DFT (PBEsol) predicts that diffusion of the Sc self-interstitial along the coincidence interface of Al3Sc(111) with Ti-terminated TiN(111) (matched at 1:4 surface cells, rotated by 0°, TiN strained by -3.4% and -3.4%) (remark: the same calculation in r2SCAN missed its lab check; an idealized interface; a path might leave an antisite behind; may depend on the cell's width; the defect's lowest form includes an antisite, and might come apart) has a migration barrier in the easiest direction minus the bulk's of 0.04 eV and a migration barrier in the easiest direction minus the bulk's, plus the segregation energy of -0.42 eV.

DFT (PBEsol) gives diffusion of the Si self-interstitial along the Σ5 (210)[001] symmetric tilt grain boundary in fluorite NiSi2 (remark: not checked against measurements; the defect's lowest form includes an antisite, and might come apart) a migration barrier in the easiest direction minus the bulk's of -0.43 eV and a migration barrier in the easiest direction minus the bulk's, plus the segregation energy of -4.03 eV.

DFT (r2SCAN) gives diffusion of the Al vacancy along the coincidence interface of RuAl(110) with Ti(0001) (matched at 10:18 surface cells, rotated by 5.3°, Ti strained by -2.2% and -4.2%) (remark: this method missed its lab check; an idealized interface; metastable, as the host can rebuild around the defect; not relaxed in its magnetic state) a migration barrier in the easiest direction minus the bulk's of 0.12 eV and a migration barrier in the easiest direction minus the bulk's, plus the segregation energy of -0.65 eV.

DFT (r2SCAN) predicts that diffusion of the Al vacancy along the coincidence interface of RuAl(110) with Ti-terminated TiN(111) (matched at 13:21 surface cells, rotated by 11.3°, TiN strained by 1.7% and -1.2%) (remark: this method missed its lab check; an idealized interface; not relaxed in its magnetic state) has a migration barrier in the easiest direction minus the bulk's of 0.08 eV and a migration barrier in the easiest direction minus the bulk's, plus the segregation energy of -0.83 eV.

RPBE predicts that diffusion of the Co self-interstitial along the Σ3 (112)[1-10] symmetric tilt grain boundary in fluorite CoSi2 (remark: not checked against measurements; a path might leave an antisite behind; not relaxed in its magnetic state) has a migration barrier in the easiest direction minus the bulk's of -0.70 eV and a migration barrier in the easiest direction minus the bulk's, plus the segregation energy of -1.00 eV.

rev-vdW-DF2 predicts that diffusion of the Si self-interstitial along the coincidence interface of Pnma NiSi(010) with two sheets of graphene (surface cell ratio 4:21, relative rotation 12.6°, residual graphene strain 2.4% / 1%) (remark: the same calculation in r2SCAN missed its lab check; an idealized interface; the defect's lowest form includes an antisite, and might come apart) has a migration barrier in the easiest direction minus the bulk's of -0.62 eV and a migration barrier in the easiest direction minus the bulk's, plus the segregation energy of -3.35 eV.

DFT (r2SCAN) predicts that diffusion of the Si self-interstitial along the (111) twin boundary in MnP-type NiSi (remark: not checked against measurements; the defect's lowest form includes an antisite, and might come apart) has a migration barrier in the easiest direction minus the bulk's of 0.46 eV and a migration barrier in the easiest direction minus the bulk's, plus the segregation energy of -1.55 eV.

DFT (r2SCAN) gives diffusion of the Si self-interstitial along the coincidence interface of B20 CoSi(001) with Ru(0001) (matched at 5:15 surface cells, rotated by 11.6°, Ru strained by 2.5% and -1.4%) (remark: this method missed its lab check; an idealized interface; the host has moments that may be an artifact; not relaxed in its magnetic state; the defect's lowest form includes an antisite, and might come apart; the interface was relaxed in a higher electronic state) a migration barrier in the easiest direction minus the bulk's of 1.31 eV and a migration barrier in the easiest direction minus the bulk's, plus the segregation energy of -3.69 eV.

DFT (r2SCAN) predicts that grain-boundary diffusion of Al vacancies along the Σ3 (111)[1-10] symmetric tilt boundary of CsCl-type RuAl (remark: not checked against measurements; not relaxed in its magnetic state) has a migration barrier in the easiest direction minus the bulk's of -0.55 eV and a migration barrier in the easiest direction minus the bulk's, plus the segregation energy of -1.66 eV.

RPBE predicts that diffusion of the Ti self-interstitial along the coincidence interface of C54 TiSi2(001) with bcc Ta(110) (matched at 6:15 surface cells, rotated by 10.7°, Ta strained by 1.6% and 0.2%, with a the shortest axis and c the longest) (remark: the same calculation in r2SCAN missed its lab check; an idealized interface; a path might leave an antisite behind) has a migration barrier in the easiest direction minus the bulk's of 1.44 eV and a migration barrier in the easiest direction minus the bulk's, plus the segregation energy of -1.59 eV.

DFT (PBEsol) predicts that diffusion of the Al interstitial or interstitialcy along the Σ19 (331)[1-10] symmetric tilt grain boundary in diamond-cubic Si (net charge +1 e) (remark: not checked against measurements; no finite-size charge correction; not relaxed in its magnetic state) has a migration barrier in the easiest direction minus the bulk's of -0.50 eV.

r²SCAN+rVV10 gives diffusion of the Al self-interstitial along the coincidence interface of Al-terminated θ-CuAl2(001) with two sheets of graphene (surface cell ratio 3:20, relative rotation 15°, residual graphene strain 3.5% / -0.4%) (remark: the same calculation in r2SCAN missed its lab check; an idealized interface; the defect's lowest form includes an antisite, and might come apart) a migration barrier in the easiest direction minus the bulk's of -0.59 eV and a migration barrier in the easiest direction minus the bulk's, plus the segregation energy of -1.11 eV.

DFT (r2SCAN) predicts that diffusion of the Al self-interstitial along the coincidence interface of Al-terminated θ-CuAl2(001) with O-terminated α-quartz SiO2(0001) (3:5 coincidence cell, rotation angle 15°, SiO2 strained by 3.5% and -0.4%) (remark: this method missed its lab check; an idealized interface; may depend on the cell's width; the defect's lowest form includes an antisite, and might come apart) has a migration barrier in the easiest direction minus the bulk's of 0.09 eV and a migration barrier in the easiest direction minus the bulk's, plus the segregation energy of -1.14 eV.

RPBE predicts that diffusion of the Si self-interstitial along the coincidence interface of B20 CoSi(001) with Ta-terminated WC-type TaN(0001) (matched at 8:21 surface cells, rotated by 0°, TaN strained by -0.5% and -1.5%) (remark: the same calculation in r2SCAN missed its lab check; an idealized interface; a path might leave an antisite behind; not relaxed in its magnetic state; the defect's lowest form includes an antisite, and might come apart; the interface was relaxed in a higher electronic state) has a migration barrier in the easiest direction minus the bulk's of 1.24 eV and a migration barrier in the easiest direction minus the bulk's, plus the segregation energy of -2.89 eV.

DFT (PBEsol) predicts that diffusion of the Al self-interstitial along the Σ5 (310)[001] symmetric tilt grain boundary in θ-CuAl2 (remark: not checked against measurements; may depend on the cell's width; the defect's lowest form includes an antisite, and might come apart) has a migration barrier in the easiest direction minus the bulk's of 0.16 eV and a migration barrier in the easiest direction minus the bulk's, plus the segregation energy of -0.82 eV.

DFT (PBEsol) predicts that diffusion of the Si self-interstitial along the coincidence interface of B20 CoSi(001) with Ti-terminated TiN(111) (6:15 coincidence cell, rotation angle 0°, TiN strained by 1.5% and -2.4%) (remark: the same calculation in r2SCAN missed its lab check; an idealized interface; not relaxed in its magnetic state; the defect's lowest form includes an antisite, and might come apart; the interface was relaxed in a higher electronic state) has a migration barrier in the easiest direction minus the bulk's of 1.15 eV and a migration barrier in the easiest direction minus the bulk's, plus the segregation energy of -3.50 eV.